When rhombohedral ordered InAs0.625Sb0.375 (R3m, rhombohedral) is calculated with DFT (PBEsol), the calculated band gap is 0.00 eV.

We ran r2SCAN-L on TiIn3 (I4/mmm) and found that its ΔE_f is -0.06 eV atom⁻¹.

We ran DFT (PBEsol) on tetragonal TaNi6Cd (P4/mmm, tetragonal) and found that its electronic density of states near the Fermi level (within about 0.2 eV) is 0.872 states/eV per atom, its G_VRH is 88.81 GPa, its VRH Young's modulus is 232.8 GPa, its C11 is 281.5 GPa, its C12 is 170.6 GPa and its C13 is 166.5 GPa.

When tetragonal MgCu2SnTe4 (I-42m, tetragonal) is calculated with PET-OMat-S (machine-learned potential), the bulk modulus is 43 GPa.

We ran DFT (PBEsol) on rhombohedral Sr2Au3Ge (R-3m, rhombohedral) (under biaxial strain of +1.5% in the (0001) plane, other dimensions fixed) and found that its lowest q = 0 optical phonon frequency ν_opt (minus sign if imaginary) is 38.02 1/cm.

We ran vdW-DF2 on rhombohedral Zr2B (R3m, rhombohedral) and found that its calculated band gap is 0.00 eV.

We ran SevenNet-0 (machine-learned potential) on triclinic Pd3Pt5In4 (P-1, triclinic) and found that its ΔE_f is -0.46 eV atom⁻¹.

When Sr2PtO4 (Cmmm) is calculated with HSE06 hybrid DFT, the calculated band gap is 2.59 eV.

When hexagonal CaCu2Au3 (P6/mmm, hexagonal) is calculated with DFT (PBEsol), the electronic density of states near the Fermi level (within about 0.2 eV) is 0.376 states/eV per atom, the G_VRH is 45.05 GPa, the VRH Young's modulus is 119.8 GPa, the C11 is 171.5 GPa, the C12 is 88.87 GPa and the C13 is 83.41 GPa.

We ran DFT (PBEsol) on monoclinic ordered K2Sn0.5Ge0.5SeTe (Pm, monoclinic) and found that its ΔE_f is -0.78 eV atom⁻¹.

When monoclinic ordered W0.75Mo0.25SO (Pm, monoclinic) is calculated with rVV10, the harmonic average of the effective mass of holes over crystal directions is 0.526 m0, the G_VRH is 44.29 GPa, the VRH Young's modulus is 111.6 GPa, the ω_max(Γ) of the simulation cell is 601.1 1/cm, the W3MoS8–W3MoO8 mixing energy (Pmm2 endmembers as reference) is 34.93 meV/atom and the VRH Poisson's ratio is 0.260.

We ran vdW-DF-cx on MgZnO2 (P3m1) (+3% uniaxial strain along [0001]) and found that its volume per atom is 12.2 Å³/atom.

When monoclinic BaHfP2 (C2/m, monoclinic) is calculated with TM, the electronic density of states near the Fermi level (within about 0.4 eV) is 0.210 states/eV per atom.

We ran Stillinger-Weber (force field) on trigonal ordered CdSe0.375Te0.625 (P3m1, trigonal) and found that its volume per atom is 31.5 Å³/atom.

We ran DFT (PBEsol) on monoclinic Na3Cu2AuC6 (C2/m, monoclinic) and found that its electron effective mass m* is 0.30 m0.

We ran TASK on hexagonal ScInO2 (P63/mmc, hexagonal) and found that its harmonic average of the effective mass of holes over crystal directions is 0.278 m0.

We ran r2SCAN meta-GGA on rhombohedral YAlCO (R-3m, rhombohedral) and found that its lowest q = 0 optical phonon frequency ν_opt (minus sign if imaginary) is 109.3 1/cm, its mean high-frequency relative permittivity is 7.495 and its static refractive index n(0) averaged over directions is 2.738.

We ran PBEsol+D3 on BaGaPO (P3m1) and found that its harmonic average of the effective mass of holes over crystal directions is 0.239 m0.

When triclinic H3F2 (P1, triclinic) (at a pressure of 3 GPa) is calculated with DFT-LDA, the lowest q = 0 optical phonon frequency ν_opt (minus sign if imaginary) is 50.85 1/cm.

We ran r2SCAN meta-GGA on trigonal Hf2ZrCN2 (P3m1, trigonal) (uniaxially strained by +1.5% along [11-20]) (remark: without LO-TO splitting) and found that its highest-frequency Γ mode without LO–TO splitting is 605 1/cm.

When tetragonal ordered AlAs0.25Sb0.75 (I-42m, tetragonal) (lattice fixed to that of Ga4AsSb3) is calculated with DFT (PBEsol), the mean NN distance is 2.536 angstrom and the mean distance between the aluminum site and the 4 closest atoms is 2.601 angstrom.

When trigonal LiYSe2 (P3m1, trigonal) is calculated with DFT (PBEsol), the volume per atom is 24.4 Å³/atom.

When rhombohedral molybdenum tribromide (MoBr3) (R-3c, rhombohedral) is calculated with PBE0 (remark: not the ground state), the magnetic moment per atom is 0.75 μB per atom.

When cubic Ca3GeO5 (P-43m, cubic) is calculated with HSE06 hybrid DFT, the calculated min. direct gap is 4.161 eV and the harmonic average of the effective mass of holes over crystal directions is 2.089 m0.

When rhombohedral W2VMoC4 (R3m, rhombohedral) (lattice fixed to that of Ti2VMoC4) is calculated with r2SCAN+SOC, the electronic density of states near the Fermi level (within about 0.2 eV) is 0.534 states/eV per atom.

When orthorhombic ordered Hg0.8Cd0.2Se0.4Te0.6 (Imm2, orthorhombic) (under biaxial strain of +1% in the (010) plane, other dimensions fixed) is calculated with Stillinger-Weber (force field), the lowest q = 0 optical phonon frequency ν_opt (minus sign if imaginary) is 32.28 1/cm.

We ran DFT (PBEsol) on Cu3In3SeS5 (P31m) (remark: without LO-TO splitting) and found that its highest-frequency Γ mode without LO–TO splitting is 335 1/cm.

We ran r2SCAN+SOC on trigonal TaMoS3Te (P3m1, trigonal) (under biaxial strain of +2% in the (0001) plane, other dimensions fixed) (remark: doubtful: a missing or small moment may come from starting with too little spin, or none) and found that its electronic density of states near the Fermi level (within about 0.2 eV) is 0.481 states/eV per atom and its highest spin moment of any atom is 0.025 μ_B.

We ran DFT (PBEsol) on cubic HfOs4Pt (F-43m, cubic) and found that its lowest q = 0 optical phonon frequency ν_opt (minus sign if imaginary) is -54.46 1/cm.

We ran r2SCAN meta-GGA on AgAlSeS (I212121) and found that its electron effective mass m* is 0.21 m0.

We ran mBEEF on orthorhombic In3GaAl2P6 (Pmm2, orthorhombic) and found that its electron effective mass m* is 0.18 m0.

We ran WC on tetragonal Pb5Au2O8 (I4/mmm, tetragonal) and found that its ΔE_f is -0.79 eV atom⁻¹.